crystal	space group	theory	mass per unit volume [g cm⁻³]	formation energy ΔEcp relative to the most competing phases [meV atom⁻¹]	atomization energy per atom [eV per atom]
TaO2Cl	Imm2	r2SCAN+rVV10	6.13	48	6.48